According to r2SCAN+rVV10, Cu2HgSnTe3Se in Cm has an incompressibility of 54 GPa.